{"compound": "2H-WS2", "space_group": "P63/mmc", "system": "vacancy of W next to interstitial H, 2H polytype, at the measured lattice, charge -2, Cs symmetry", "method": "DFT-PBEsol", "hydrogen–sulfur bond distance in the defect center [angstrom]": 1.377}
{"compound": "bilayer of GaSe-type GaInTe2 (Te-In-Ga-Te from the bottom) on GaSe-type GaInTe2 (Te-Ga-In-Te from the bottom) midway between AbbA BccB and AbbA CaaC stacking", "system": "bottom-up stacking notation, uppercase anions", "method": "HSE06-D3(BJ) on r2SCAN+rVV10 geometries", "remark": "not checked against measurements; sensitive to the layer spacing, which this method didn't relax", "ΔE_stack w.r.t. AbbA BccB [meV per unit cell]": 32.94}